(110) Pt3Ni5 surface (P4/mmm, No. 123), 3.8 Å film by DFT-r2SCAN -> total magnetic moment per atom 0.78 μ_B/atom
α-TeVO4 by HSE12 -> total magnetic moment per atom 0.17 μ_B/atom
MgNi4Ag4 (I4/mmm, No. 139) by BEEF-vdW -> total magnetic moment per atom 0.10 μ_B/atom
(110) RhNi4 surface (I4/m, No. 87), 11.9 Å film by r²SCAN+rVV10 -> total magnetic moment per atom 0.84 μ_B/atom
MnRh3Ga2 (P2/m, No. 10) by DFT-r2SCAN -> total magnetic moment per atom 0.78 μ_B/atom
BaMnPtO6 (P312), (11-20) surface, 7.7 Å film by LDA+U -> total magnetic moment per atom 0.21 μ_B/atom
Mn3Si (Pmmn) by DFT-r2SCAN -> total magnetic moment per atom 1.33 μ_B/atom
(110) K3ReH6 surface (Fm-3m, No. 225), 9.0 Å film by optB88-vdW -> total magnetic moment per atom 0.07 μ_B/atom